When NbZrGe2O8 (P-4m2) (at 4.5 GPa) is calculated with SevenNet-l3i5 (machine-learned potential), the cell volume per atom is 10.8 Å3/atom.

We ran r2SCAN on AlGa₂InO₆ (Cm) (remark: doubtful: it includes the strain energy of another functional's geometry) and found that its formation energy is -2.29 eV per atom.

We ran PBE on NaLiClBr (R3m) (-1.5% uniaxial strain along [0001]) and found that its lowest zone-centre optic mode frequency (negative when imaginary) is 81.72 cm^-1, its mean electronic dielectric constant ε∞ is 2.908, its long-wavelength refractive index n∞ averaged over polarisation directions is 1.705 and its birefringence Δn (ne − no) is -0.012.

When Ti₃Si (P4₂/n) is calculated with r2SCAN, the DOS within ~0.4 eV of EF is 1.049 states/eV per atom.